Simulation summary

Crystal, Symmetry, System, Theory, Theoretical largest spacing between adjacent energy levels near the Fermi level [eV], Theoretical ε(lowest unoccupied) − ε(highest occupied) [eV]
LiAgCl2, P-4m2, "neutral Ar interstitial, 32-atom cell", DFT-HSE06, 3.933, 3.933